DFT results

PBEsol predicts that perovskite CaTiO3 with 2 Y for Ca and 2 Al for Ti in 8 formula units (one quasi-random cell, stress-free, space group P1) (remark: not checked against measurements) has a computed VBM–CBM gap of 2.46 eV.
harmonic transition-state theory on RPBE//rev-vdW-DF2 predicts that Al3Sc(111), Al/Sc-terminated: C2H4* → 2 CH2* has a log10 kf(200 °C) in s⁻¹ of -0.3, a log10 kf(300 °C) in s⁻¹ of 2.2, a log10 kf(400 °C) in s⁻¹ of 4.0, a log10 of the reverse rate coefficient in s⁻¹ per surface site at 300 °C, for unit coverages of the reacting species of -2.3 and a base-10 logarithm of the reactive sticking coefficient at 300 °C of -12.5.
ωB97X-D3(BJ) predicts that the gas-phase abstraction Pt(CH3)2(cod) + CH3 → Pt(cyclo[CH2CH2CHCHCH2CHCHCH])(CH3)2 + CH4 (cod: 1,5-cyclooctadiene) has a ΔS_rxn at 298 K and 1 bar of 6.7 J/(mol K) and a ΔZPVE from reactants to products of 2.6 kJ mol⁻¹.
RPBE gives interstitial N at the coincidence interface of Al3Sc(111) with O-terminated α-quartz SiO2(0001) (one solute atom per 0.87 nm², matched at 3:4 surface cells, rotated by 30°, SiO2 strained by 1.7% and 1.7%) (remark: the same calculation in r2SCAN missed its lab check; an idealized interface, with no sites tried inside the SiO2; the partner has distorted; a lower structure may exist; the conductor would break within itself first; the fracture surfaces are metastable; the bare oxygen-rich face may have a lower form) a Rice-Wang change in cleavage work per impurity atom (negative when embrittling), impurity left on the Al3Sc side of the cleaved interface of 0.64 eV.
r²SCAN+rVV10//rev-vdW-DF2 predicts that the dissociation of SiCl2N(C(CH3)(NCH3))(CH3)* into Me-amd* and SiCl2* on the Ni-terminated δ-Ni2Si(100) surface (axes b < a < c) (Me-amd: N,N'-dimethylacetamidinate) (remark: the same calculation in rev-vdW-DF2 missed its lab check) has an Ea from the adsorbed reactant of 0.33 eV.
LDA gives hexagonal wurtzite AlN with a cation-site Zn fraction of 2.08% and an anion-site O fraction of 2.08% (stress-free, one quasi-random Al47ZnN47O cell) a static dielectric tensor component ε11 = ε22 at constant strain (3 ∥ c) of 8.10 and a static dielectric tensor component ε33 at fixed strain of 9.55.
r²SCAN+rVV10 gives CH3 on 2×1-reconstructed Si0.5Ge0.5(100) with both atoms of each dimer capped by one H (coverage 0.82 per nm², intact) (remark: one random arrangement of the alloy; at best metastable, as a reacted form is lower in r2SCAN+rVV10; a bond of the surface opens) a slab deformation energy of 2.61 eV, a deformation energy of the adsorbate of 0.36 eV, an interaction term of the adsorption energy, with adsorbate and surface in their deformed geometries of -4.18 eV, a change in nonlocal dispersion energy on adsorption of -0.11 eV, a change in zero-point vibrational energy on adsorption of 0.17 eV and a highest harmonic wavenumber of the adsorbate of 3102 cm⁻¹.
PBEsol ΔSCF on r²SCAN+rVV10 geometries gives a C atom (in C3H7Si; bonded to 3 H and C) of reacted Si(nPr)Cl3 (split into C3H7Si (on W) and 3 × Cl (on W)) on bare W(110) surface (coverage 0.88 per nm²) (remark: its lab check passed, but had no case like this; other products may be lower; a charge-transfer final state, so the main line may lie higher) a C 1s binding energy (referenced to the Fermi level, calibrated to one measured line) of 284.50 eV.
RPBE on rescaled r²SCAN geometries gives a free-standing 3.04 nm thick (110) film of NiAl in Pm-3m (15 atomic layers, with 8.6 H atoms/nm² adsorbed in an ordered layer on the top face, 300 K, current along [001]) (remark: not checked against measurements) a ballistic conductance per unit width of 32.6 G₀/nm, an area-specific ballistic conductance G_bal/A of 0.816 ×10¹⁵ S/m², a specific ballistic conductance (G/A) divided by its bulk value of 0.845, a bulk-normalized conductivity (CRTA, same τ as bulk) of 0.693 and a ballistic conductance normalized to the clean-film value in the same crystallographic direction of 0.881.
B3LYP-D4/C-PCM with no outer waters predicts that C9H8NO⁺ in water (singlet, protonated at phenolic O and ring N; ligand, in any protonation state: 8-hydroxyquinolinate) has an O–H distance for the bond involving the most positive hydrogen atom of 0.972 Å and a zero-point energy of 403.4 kJ mol⁻¹.
ωB97M-V//PBE0-D3(BJ) predicts that the gas-phase reaction HfCl3(OH) → HfCl3 + OH (remark: not checked against measurements) has a bond strength as the dissociation enthalpy at T = 298 K of 554.0 kJ mol⁻¹, a reaction Gibbs free energy at 298 K and 1 bar of 511 kJ mol⁻¹, a reaction Gibbs free energy at 500 K and 1 bar of 483 kJ mol⁻¹ and a reaction Gibbs free energy at 700 K and 1 bar of 456 kJ mol⁻¹.
r²SCAN+rVV10//rev-vdW-DF2 predicts that the reaction Al(CH3)(Cp)* → Al(CH3)* + (Cp)* on Al-terminated Al3Ti(110) (remark: the same calculation in rev-vdW-DF2 missed its lab check) has an Ea from the adsorbed reactant of 0.26 eV.
ωB97X-D3(BJ) gives the gas-phase abstraction Ir(EtCp)(chd) + H → Ir(cyclo[C(CHCH3)CHCHCHCH])(chd) + H2 (chd: 1,3-cyclohexadiene) a molar activation entropy from infinitely separated reactants along the doublet reaction path at 1 bar and 298 K of -94.7 J/(mol K) and a ΔZPVE from the separated reactants to the doublet TS of -7.4 kJ mol⁻¹.
r²SCAN predicts that a Ga-on-Hf substitution in ordered Hf0.5Zr0.5O2 in No. 65 (remark: this charge state isn't settled) has a dNN(Ga–O) at q = +2 of 1.84 Å, a Ga displacement from the ideal lattice site, charge state +2 of 0.42 Å, a dNN(Ga–O) at q = 0 of 1.99 Å and a Ga displacement from the ideal lattice site, charge state 0 of 0.09 Å.
PBE0-D3(BJ)//ωB97X-D3(BJ) gives the dissociative attachment process e + ReOF → F⁻ + ReO in the gas phase (remark: not checked against measurements; a ground state's spin is unsure; lacks the spin-orbit correction) a thermochemical threshold at 0 K of 2.64 eV.
ωB97M-V/SMD//B3LYP-D4 with 12 explicit outer waters plus a DLPNO-CCSD(T) correction found without them predicts that [TiF(OH)(H2O)4]2+ = [TiOF(H2O)4]+ + H+ (aqueous) (remark: the same calculation in ωB97M-V/SMD missed its lab check; the method's mean absolute error on like measurements is 1.9 log units; a structure keeps a stray imaginary mode) has a pKa value at 25 °C of -6.5.
PBE0-D3(BJ) predicts that the gas-phase reaction HfF4 + H2S → HfF3(SH) + HF (remark: not checked against measurements; the saddle lies below the separated products; the barrier from the reactants' complex may be much higher) has a ΔH^‡ at 298 K for one step, referenced to isolated reactants of 41.7 kJ mol⁻¹ and an activation entropy at 298 K and 1 bar for a single step, relative to separated reactants of -133 J/(mol K).
RPBE//rev-vdW-DF2 gives Si(CH3)2 adsorbed on Ru(0001) (remark: the same calculation in rev-vdW-DF2 missed its lab check) a formation energy taking CH4(g), SiH4(g) and H2(g) as reference states of 0.01 eV.
rev-vdW-DF2//r²SCAN+rVV10 predicts that GaMe3 adsorbed on Si(100)-(2×1), with one Cl on each dimer atom (coverage 0.85 per nm², intact) (remark: not checked against measurements; at best metastable, as a reacted form is lower in r2SCAN+rVV10) has an E_slab+ads − E_slab − E_ads,free of -0.32 eV.
RPBE on r²SCAN+rVV10 geometries gives a short-circuited CoSi2(111)/Al0.75Y0.25N(0001)/CoSi2(111) capacitor with a wurtzite film and Si-terminated electrodes (8 cation planes thick, ordered alloy with zigzag chains of the rarer cation, fluorite-type CoSi2 strained to fit the film, abrupt single-domain model) (remark: the same calculation in HSE06 missed its lab check; an electrode reconstructed) an EC − EF at the interface that the polarisation points away from of 0.72 eV, an electron barrier Φe at the interface with positive bound polarization charge of 1.26 eV, a depth of the valence-band maximum below the electrode Fermi level (P away from the interface) of 2.14 eV and a hole injection barrier at the electrode to which the polarization points of 1.60 eV.
B3LYP-D4/C-PCM predicts that the third transition state in the aqueous cleavage of the Al-O bond of Al(OH)2(H2O)-OAl(OH)2(H2O) (a cluster model of Al2O3) by oxalic acid (3 further explicit waters, etchant at 1 mol/L, a path on which the metal first binds the new group; at this point: Al-O breaks) has an interatomic distance r(Al-O) for the bond to the departing group of 2.745 Å and a modulus of the imaginary frequency ωi of 142 cm⁻¹.
r²SCAN predicts that PtAl2 in Fm-3m (fluorite-type structure, in tension along [111], other stresses relaxed) (remark: past the first instability in r2SCAN) has a volume strain εV in tension at ε = 32.5% of 10.3 %, a volume strain εV in tension at ε = 35% of 11.9 % and a volume strain εV in tension at ε = 37.5% of 13.5 %.
HSE06 on r²SCAN geometries gives an O atom (neighbours Ga at 1.89 Å (which has 4 O), Zn at 2.05 Å (4 O), In at 2.15 Å (5 O), In at 2.33 Å (4 O); 3.13 Å from the defect) at an O vacancy (charge +1; the missing O was bonded to 2 In and 2 Zn; nearest metals In at 1.8 Å, In at 2.1 Å, Zn at 2.2 Å, Zn at 2.3 Å and Ga at 3.4 Å) in low-density amorphous InGaZnO4 (5.24 g/cm³) (remark: not checked against measurements; a learned potential made the glass; this form is never the stable one in HSE06) a ¹⁷O Fermi contact term of -37.4 MHz, a smallest-magnitude ¹⁷O A-tensor principal component of -28.1 MHz, a ¹⁷O hyperfine principal value (intermediate in magnitude) of -28.2 MHz and a ¹⁷O hyperfine coupling Azz (largest-magnitude principal value) of -55.9 MHz.
ωB97M-V//ωB97X-D3(BJ) predicts that the reactant complex of the gas-phase reaction HN(CH3)2 + SiF(OSiH3)3 → HF + Si(OSiH3)3(N(CH3)2) (singlet; second reactant: a molecular model of a fluoride; surface modeled: silica) (remark: not checked against measurements) has an enthalpy minus the summed enthalpies of the isolated reactants, all at 298 K of -36.2 kJ mol⁻¹.
r²SCAN ΔSCF on r²SCAN+rVV10 geometries predicts that a surface Y atom (bonded to 5 O, and to N of the adsorbate; 1.1 Å below the adsorbate-free surface's top heavy atom) beside the adsorbed product of the step OH* + aniline → NHPh* + H2O on hydroxylated bixbyite Y2O3(111), with 3.1 bridging OH per nm² (coverage 0.52 per nm²) (remark: its lab check passed, but had no case like this; the product may have lower forms; less sure for a transition metal in a compound) has an Y 3d5/2 BE shift from the substrate signal of 0.34 eV, an Y 3d5/2 XPS shift due to initial-state effects, measured from the substrate's own peak of 0.30 eV and a final-state contribution to the Y 3d5/2 core-level shift relative to the substrate peak of 0.04 eV.
ωB97M-V with measured sublimation enthalpies and rev-vdW-DF2's formation energy of the solid predicts that the reaction Ni(iPr-dad)2(g) + 2 SiH3Cl(g) → NiSi(s) + 10/3 CH3CHCH2(g) + SiCl2(g) + 2 CH3CN(g) + 2 HCN(g) + 5 H2(g) (iPr-dad: 1,4-diisopropyl-1,4-diazabutadiene) (remark: this method missed its lab check) has a heat of reaction at 298 K (ΔH) of 5.09 eV.
a collision-limit estimate on ωB97M(2)//PBE0-D3(BJ) predicts that the gas-phase reaction S(NEt2)2 → S(NEt2) + NEt2 (remark: not checked against measurements) has an upper bound on log10(k∞/s⁻¹) at 200 °C of -1.7, an upper bound on log10(k∞/s⁻¹) at 300 °C of 2.1 and an upper bound on log10(k∞/s⁻¹) at 400 °C of 4.8.
r²SCAN gives an In atom (bonded to 5 O; to 6 O without the defect; 3.69 Å from the defect) at interstitial H (charge -1; as a hydroxyl; nearest metals Zn at 2.3 Å, In at 2.4 Å, In at 2.7 Å, In at 2.8 Å and In at 3.0 Å) in a-In–Ga–Zn–O with cation ratio In:Ga:Zn = 3:1:2 (remark: such values missed their lab check, which had only other elements; a learned potential made the glass; metals trap two of the electrons, and in HSE06 such forms are almost never as stable as charge +1; includes a lasting rearrangement of the glass) a ¹¹⁵In NMR quadrupolar coupling parameter C_Q of 151 MHz and an electric field gradient asymmetry parameter of 0.36.
r²SCAN-D4//ωB97X-D3(BJ) gives the reactant complex of the gas-phase reaction C6H5NH2 + cyclo[OSiH2OSiH2OSiH2OSiH2] → C6H5NHSiH2OSiH2OSiH2OSiH2OH (singlet; second reactant: a molecular model of a siloxane ring of four Si; surface modeled: silica) (remark: not checked against measurements) an enthalpy minus the summed enthalpies of the isolated reactants, all at 298 K of -28.9 kJ mol⁻¹.
ωB97M-V/SMD//B3LYP-D4 gives aqueous Si-O scission with NH3 as the etching species (Si(OSiH3)3-OH cluster for SiO2) (3 further explicit waters, etchant at 1 mol/L, associative path) (remark: this method missed its lab check) a ΔG(separated reactants → adduct IM3) at 25 °C of 76.1 kJ mol⁻¹ and a ΔG‡ of TS4 (Si–O bond scission) measured from the separated reactants at 25 °C of 81.5 kJ mol⁻¹.
rev-vdW-DF2//r²SCAN+rVV10 predicts that the reaction N-H* + Ru(EtCp)(dmpd) → N-Ru(EtCp)* + Hdmpd (Ru(EtCp)(dmpd) = (2,4-dimethylpentadienyl)(ethylcyclopentadienyl)ruthenium) on amorphous Si3N4 film surface with NH2 and NH site densities of 4.3 and 4.3 nm⁻², respectively (1.16 nm² cell) (remark: not checked against measurements; its edge-sharing tetrahedra may be unusually reactive; one patch of a glass that a learned potential made; the slab has a lower form) has an energy of the adsorbed products relative to the separated reactants of -0.15 eV, an overall reaction energy, separated reactants to separated products of 1.61 eV and a desorption energy E_des of the gas-phase product of 1.75 eV.
transition-state theory on optB88-vdW//r²SCAN+rVV10 predicts that bis(ethylcyclopentadienyl)ruthenium adsorbed on a full inhibitor layer of dichlorodimethylsilane (bound by SiMe2Cl2 → SiC2H6Cl* + Cl*; 1.7 per nm²) on bare TiN(100) slab (1.78 nm² cell) (remark: not checked against measurements; with estimated vibrations) has an Arrhenius activation energy of molecular desorption at 250 °C of 1.05 eV, a base-10 logarithm of the rate constant for desorption of the intact molecule in s⁻¹ at 150 °C of 5.7, a base-10 logarithm of the rate constant for desorption of the intact molecule in s⁻¹ at 250 °C of 8.1 and a base-10 logarithm of the rate constant for desorption of the intact molecule in s⁻¹ at 350 °C of 9.8.